Task: estimate the HSE06 result for an O₂ molecule at an interstitial site in amorphous InGaZnO with an In:Ga:Zn ratio of 3:1:2 (located by a void, where at net charge 0 it sits as triplet molecular O₂, one end forming a 2.45 Å Zn–O bond and the other O free of metal bonds) (remark: a learned potential made the glass; not checked against measurements, and a related check on crystals missed; one site in one model; includes a lasting rearrangement of the glass).
Answer: effective correlation energy U -0.03 eV

Task: estimate the TASK result for interstitial H near the interface of amorphous Al2O3 on amorphous InGaZn4O7 (1.2 Å into the amorphous InGaZn4O7 from interface 1, bonded to 1 O at charge +1, bonded to 1 In at charge -1) (remark: one site in one model; its depth differs with its charge; the same calculation in HSE06 missed its lab check).
Answer: Hubbard U of the defect level, U_eff, with q = 0 as the middle charge state -3.62 eV

Task: estimate the r²SCAN result for interstitial H near the interface of SiO2 on the polar faces of 4H-SiC (model 3) (5.0 Å into the 4H-SiC from interface 1, the Si face, (0001), of 4H-SiC against SiO2, bonded to 1 C + 1 Si at charge +1, bonded to 4 Si at charge -1) (remark: one site in one model; its depth differs with its charge; the same calculation in HSE06 missed its lab check).
Answer: Hubbard U of the defect level, U_eff, with q = 0 as the middle charge state -1.33 eV

Q: What does HSE06 give for (O₂)_i in a-InZnO (In:Zn = 2:1) (void-adjacent site whose q = 0 configuration is triplet O₂ with neither O metal-bound) (remark: a learned potential made the glass; not checked against measurements, and a related check on crystals missed; one site in one model)?
A: The effective correlation energy U is 0.23 eV.

Q: What does HSE06 give for O_i defect in amorphous In-Ga-Zn oxide, cation ratio In:Ga:Zn = 3:2:1 (at a site where it rests at charge 0 as a peroxide ion, with O bonded to Zn at 2.10 Å, In at 2.13 Å, In at 2.37 Å, and O bonded to Ga at 2.08 Å, In at 2.27 Å, In at 2.58 Å) (remark: a learned potential made the glass; not checked against measurements, and a related check on crystals missed; a single hole may be bound too weakly; one site in one model)?
A: The effective correlation energy U is -1.11 eV.

Task: estimate the HISS result for an O vacancy near the interface of monoclinic HfO2(001) on amorphous SiO2 (4.8 Å into the amorphous SiO2 from interface 1, at a site bonded to 2 Si) (remark: one site in one model; the same calculation in HSE06 missed its lab check).
Answer: Hubbard U of the defect level, U_eff, with q = +1 as the middle charge state -0.71 eV

Q: What does TASK give for near-interface V_N, Si₃N₄ on the polar faces of Al₀.₂₅Ga₀.₇₅N (3.7 Å inside the a-Si₃N₄ layer, measured from interface 2 with the N-face (0001̄) of Al₀.₂₅Ga₀.₇₅N, site bonded to 3 Si atoms) (remark: one site in one model; includes a wider rearrangement of the stack; the carrier is trapped on other atoms nearby; not converged with the cell's size; the same calculation in HSE06 missed its lab check)?
A: The Hubbard U of the defect level, U_eff, with q = +1 as the middle charge state is 1.58 eV and the Hubbard U of the defect level, U_eff, with q = 0 as the middle charge state is -0.08 eV.

Q: What does HSE06 give for O interstitial in amorphous In-Ga-O (In:Ga = 1:5) (peroxide dumbbell when relaxed at charge 0, O–Ga 1.85/2.34 Å at one end, O–Ga 1.96 Å and O–In 2.18 Å at the other) (remark: a learned potential made the glass; not checked against measurements, and a related check on crystals missed; a single hole may be bound too weakly; one site in one model; includes a lasting rearrangement of the glass)?
A: The effective correlation energy U is -0.63 eV.

Q: What does DD-PBE0 give for O_i defect in amorphous In-Ga-Zn oxide, cation ratio In:Ga:Zn = 2:1:2 (peroxide site, bond lengths at q = 0: O(1)–Zn 2.00 Å, O(1)–In 2.14 Å, O(2)–Zn 1.93 Å, O(2)–In 2.27 Å) (remark: a learned potential made the glass; not checked against measurements, and a related check on crystals missed; a single hole may be bound too weakly; one site in one model)?
A: The effective correlation energy U is -0.87 eV.

Q: What does HSE06 (relaxed in HSE06) give for O_i defect in amorphous In-Ga-Zn oxide, cation ratio In:Ga:Zn = 1:1:2 (at a site where it rests at charge 0 as a peroxide ion, with O bonded to Ga at 2.14 Å, Zn at 2.16 Å, In at 2.22 Å, and O bonded to Ga at 1.91 Å, Zn at 2.10 Å, Zn at 2.11 Å) (remark: a learned potential made the glass; not checked against measurements, and a related check on crystals missed; one site in one model)?
A: The effective correlation energy U is -0.79 eV.

Q: What does HSE06 give for the N_O defect in amorphous InGaZnO₄ with a low mass density of 5.53 g cm⁻³ (oxygen site, original nearest neighbors: Ga 1.86 Å, Zn 1.96 Å, In 2.11 Å) (remark: a learned potential made the glass; not checked against measurements, and a related check on crystals missed; a single hole may be bound too weakly; one site in one model)?
A: The effective correlation energy U is 0.04 eV.

Task: estimate the HSE06 result for an O vacancy near where Al₂O₃ meets the (0001) face of 4H-SiC (1.8 Å from the C-face 4H-SiC (0001̄) interface (interface 2) into the amorphous Al₂O₃, bonded to 3 Al) (remark: one site in one model; this method missed its lab check).
Answer: Hubbard U of the defect level, U_eff, with q = 0 as the middle charge state 1.24 eV

Q: What does HSE06 give for N_O in amorphous In-Ga-Zn-O (In:Ga:Zn = 4:2:3) (In–O bond distances of 2.05, 2.10 and 2.11 Å at this oxygen site before the defect is introduced) (remark: a learned potential made the glass; not checked against measurements, and a related check on crystals missed; a single hole may be bound too weakly; one site in one model)?
A: The effective correlation energy U is 0.97 eV.

Q: What does HSE06 (relaxed in HSE06) give for N on O's site in amorphous In-Ga-Zn oxide (In:Ga:Zn = 3:1:1) (at an O site originally bonded to Zn at 2.07 Å, In at 2.12 Å, In at 2.16 Å, In at 2.22 Å) (remark: a learned potential made the glass; not checked against measurements, and a related check on crystals missed; one site in one model)?
A: The effective correlation energy U is -0.65 eV.

Q: What does TASK give for an interstitial H atom close to the interface between SiO₂ and Si(001) (model no. 2) (0.1 Å into Si from interface 2, 2 Si bonds at q = +1, 1 Si bonds at q = -1) (remark: one site in one model; includes a wider rearrangement of the stack; its depth differs with its charge; the same calculation in HSE06 missed its lab check)?
A: The Hubbard U of the defect level, U_eff, with q = 0 as the middle charge state is 0.41 eV.

Task: estimate the TASK result for a near-interface H_i at the GaN(0001)/pseudomorphic Al₀.₂₅Ga₀.₇₅N interface (0.1 Å into the Al0.25Ga0.75N from interface 2, the N face, (000-1), of GaN against Al0.25Ga0.75N, bonded to 1 Ga + 1 N at charge +1, bonded to 1 Al + 2 Ga at charge -1) (remark: one site in one model; its depth differs with its charge; the same calculation in HSE06 missed its lab check).
Answer: Hubbard U of the defect level, U_eff, with q = 0 as the middle charge state -1.95 eV